We ran r2SCAN on an Na atom occupying an Ti site in amorphous Ti42C17N41 (site average) (remark: not checked against measurements; a learned potential made the glass) and found that its substitution energy (against bulk Na and bulk Ti) is 3.68 eV.

We ran r2SCAN with a full core hole on an O atom (neighbours Ga at 1.87 Å (which has 4 O), Zn at 2.08 Å (4 O), Zn at 2.13 Å (4 O), In at 2.19 Å (6 O)) in low-density a-InGaZnO4 (ρ = 5.24 g/cm³) (pristine, quenched model 2, 1 eV broadening, energies calibrated against the measured ZnO peak) (remark: not checked against measurements; a learned potential made the glass) and found that its peak cross-section of the O K-edge absorption (1st of 3 peaks) is 1.26 Mb, its peak cross-section of the O K-edge absorption (2nd of 3 peaks) is 0.96 Mb and its peak cross-section of the O K-edge absorption (3rd of 3 peaks) is 0.80 Mb.

When CHCHCHC* → CCHCHC* + H* on Ir(111) is calculated with optB88-vdW//rev-vdW-DF2 (remark: not checked against measurements), the reaction energy (each species adsorbed separately) is -0.21 eV.

When gaseous In(OiPr) (name: isopropoxoindium) is calculated with r2SCAN-D4//ωB97X-D3(BJ) (remark: not checked against measurements), the vertical ionization energy is 8.27 eV, the adiabatic ionization energy is 8.11 eV, the adiabatic electron affinity is 0.35 eV and the anion vertical detachment energy is 0.41 eV.